Calculated properties

SrLu₂F₈ (C2/m) by PET-MAD-S 1.6 (machine-learned potential) => formation enthalpy -4.39 eV atom⁻¹
GeGaF₅ (C2/c) by SevenNet-0 (machine-learned potential) (remark: doubtful: it relaxed to a cell whose proportions differ from the given one's by over 8%) => formation enthalpy -2.33 eV atom⁻¹
La₃CrAl₃Ge₂ (P6̄2m) by r²SCAN+rVV10 (remark: doubtful: it includes the strain energy of another functional's geometry) => formation enthalpy -0.64 eV atom⁻¹
Ca8Mg3Zn3 (Amm2) by MACE-MPA-0 (machine-learned potential) => formation enthalpy -0.11 eV atom⁻¹
Al3GaSbAs3 (R3m) by LDA => formation enthalpy -0.33 eV atom⁻¹
BaCo₂N₂ (I4/mcm) by PET-OMat-S (machine-learned potential) => formation enthalpy -0.41 eV atom⁻¹
Cs₂PdH₄ (P4₂/mnm) by SevenNet-l3i5 (machine-learned potential) => formation enthalpy -0.27 eV atom⁻¹
Cu₄Zn₂Ge₂S₄Te₃Se (P1) by r²SCAN => formation enthalpy -0.39 eV atom⁻¹
Hg₂NbF₆ (P3̄1m) by HSE06 (remark: doubtful: it includes the strain energy of another functional's geometry) => formation enthalpy -2.45 eV atom⁻¹
TiCo3Al2 (Cmmm) by r²SCAN => formation enthalpy -0.55 eV atom⁻¹
Ba₃MnN₃ (P6₃/m) by PBEsol => formation enthalpy -0.79 eV atom⁻¹
Sr2CaAg3 (P-3m1) by PBEsol => formation enthalpy -0.24 eV atom⁻¹